Crystal; Space group; Case; Method; Remark; Result
MoNbS₄; P6̄m2; +1.2% (0001) biaxial strain; RPBE; -; DOS within ~0.2 eV of EF 0.443 states/eV per atom
Sb₂S₃; -; nanosheet; HSEsol; -; electron affinity 4.06 eV
InGa₃Al₂N₆; Pm; -; SevenNet-l3i5 (machine-learned potential); -; E_f -0.67 eV atom⁻¹
GaAl2PAs2; P3m1; +2.25% biaxial strain in the (0001) plane; PBE; doubtful; average high-frequency dielectric constant 10.76
BVCSn; R3m; -; r²SCAN+rVV10; -; computed band gap Eg 0.00 eV
Ba₂TiSnO₆; P4/mmm; +1.5% (110) biaxial strain; rigid-ion Morse (force field); -; "E(ε) − E(0) 4.429 meV/atom; average in-plane stress (σxx + σyy)/2 (tensile > 0) 3.441 GPa"
Mo₃SnS₈; Pmm2; +2.4% (010) biaxial strain; PBEsol; doubtful: the average over energy may be far from the value at the Fermi level itself, and can even change the other way; DOS within ~0.4 eV of EF 0.234 states/eV per atom
Mg₂STe; P3m1; -; PBE; -; E_f -1.09 eV atom⁻¹
YScPb; I4/mmm; -2.25% biaxial strain in the (001) plane; PET-OMAD-S (machine-learned potential); -; V/N 25.5 Å^3/atom
Hf3TiC4; Cmmm; +4.5% shear strain between [010] and [100]; PBEsol; -; DOS within ~0.2 eV of EF 0.146 states/eV per atom
LiMn₄Co₃O₁₂; Im3̄; -; PBE+U; -; V/N 9.9 Å^3/atom
Ni3Cu; R-3m; -; SevenNet-0 (machine-learned potential); -; E_f 0.03 eV atom⁻¹